Calculations on trigonal ordered MgSe0.25Te0.75 (P3m1) with WC (remark: doubtful: it includes the strain energy of another functional's geometry) yield an E_f of -0.92 eV/atom.
Calculations on SnGe2SeTe2 (P3m1) with DFT-LDA (remark: doubtful: the gap is so narrow that the bands may be inverted) yield a hole effective mass m_h* harmonically averaged over directions of 0.096 mₑ.